B2GP-PLYP-D3(BJ)//ωB97X-D3(BJ) predicts that the gas-phase dissociation AsMe2(OiPr) → AsMe(OiPr) + CH3 (remark: not checked against measurements) has a bond dissociation energy at 0 K of 2.60 eV.

G0W0@ωB97X-D3(BJ)//ωB97X-D3(BJ) predicts that gaseous TeH(vinyl) (name: hydrido(vinyl)tellurium) (remark: not checked against measurements) has a binding energy of occupied level 8 (counted from the highest, with levels of like energy grouped) of 20.5 eV and a binding energy of occupied level 9 (counted from the highest, with levels of like energy grouped) of 24.6 eV.

r2SCAN+rVV10 gives Co_6 supported on α-cristobalite SiO2(101) at a surface NH2 coverage of 4.9 nm⁻² (lowest form found, unreacted with the surface) (remark: this method missed its lab check; may include a change of the surface itself; the surface is metastable, as it has a lower form; the reference is hcp Co, though this method puts fcc lower) an energy per atom relative to the bulk metal of 2.13 eV.

PBEsol ΔSCF on r2SCAN+rVV10 geometries gives an F atom (bonded to Si) of intact adsorbed SiF2 on clean Mo(110) (coverage 0.89 per nm²) (remark: its lab check passed, but had no case like this) a core-level F 1s binding energy (from the Fermi level, calibrated to one measured line) of 685.40 eV.

DD-r2SCAN predicts that the F_O–H_i complex in sapphire (Al2O3) (net spin 1 μB at charge +1 and 0 μB at charge 0) (remark: one charge is never the lowest (negative U); one vibration describes it poorly; such values missed their lab check) has a Huang Rhys factor (charge +1, from the geometry of charge 0) of 69, an effective phonon energy (charge +1, along the +1/0 configuration coordinate) of 44 meV, a Huang Rhys factor (charge 0, from the geometry of charge +1) of 51, an effective phonon energy (charge 0, along the +1/0 configuration coordinate) of 52 meV, an emission width at 0 K (electron capture at charge +1) of 0.66 eV and an emission width at 0 K (hole capture at charge 0) of 0.79 eV.

a mean-field microkinetic model on RPBE//rev-vdW-DF2 (worse than guessing on published processes) gives three-step thermal ALD of W on the W(110) surface with sequential W(CO)6, CH3CH2I and H2 exposures (doses: 10 Pa for 2 s then 100 Pa for 10 s then 100 Pa for 10 s, with 5 s purges) (remark: this model missed its lab check; the model has no sink for the precursor's carbon, so any that stays limits growth; no growth of W, with solid WC favoured; that may be false, as this functional puts deposition too far uphill) a net W growth per cycle (100 °C) of 0.00 atoms/nm², a net W growth per cycle (200 °C) of 0.00 atoms/nm², a net W growth per cycle (300 °C) of 0.00 atoms/nm² and a net W growth per cycle (400 °C) of 0.00 atoms/nm².

r2SCAN ΔSCF on r2SCAN+rVV10 geometries gives a C atom (in C6H16HfN2; bonded to 3 H and C; one of 2 alike) of the adsorbed product of the step O-H* + O-Hf(NEtMe)3* → (O)2Hf(NEtMe)2* + HNEtMe (earlier: Hf(NEtMe)4 binds at O-H and loses NEtMe as HNEtMe) on hydroxylated m-ZrO2(-111) at a bridging OH coverage of 4.5 nm⁻² (coverage 0.75 per nm²) (remark: its lab check passed, but had no case like this; the product may have lower forms) a core-level C 1s binding energy (from the vacuum level of the adsorbate-free surface, calibrated to one measured line) of 289.52 eV.

r2SCAN on r2SCAN+rVV10 geometries gives a C atom (bonded to 2 H, O and C) of intact adsorbed BuOH on hydroxylated anatase TiO2(001), with 4.7 terminal OH per nm² (coverage 0.78 per nm²) (remark: the real surface's full reconstruction is left out) a Bader charge of C (ground state) of 0.41 e, a Bader charge of C (with the core hole, counting its charge) of -0.57 e and an adsorbate's gain of Bader electrons with the core hole (which overstates the charge transfer) of 0.13.